We ran r2SCAN+D3(BJ)-ATM on orthorhombic ordered Ga0.25Al0.75As [Amm2, #38] (uniaxial strain ε = -3% along [100]) and found that its low-frequency dielectric constant is 10.8.